Computed values

formula  system  theory  remark  binding energy (positive if bound) relative to a free H atom and a free OH radical (charge 0 before and after) [eV]  binding energy (positive if bound) relative to a free H atom and a free OH radical (Fermi level at the VBM of Si) [eV]  binding energy (positive if bound) relative to a free H atom and a free OH radical (Fermi level at mid-gap of Si) [eV]  binding energy (positive if bound) relative to a free H atom and a free OH radical (Fermi level at the CBM of Si) [eV]
a regular Si-Si bond with added H and OH near the interface of SiO2 on Si(001)  0.2 Å into the amorphous SiO2 from interface 2  hybrid DFT (HSE06)  one site in one model; a lower structure may be missing; its depth differs with its charge; not checked against measurements  5.30  5.30  5.30  5.30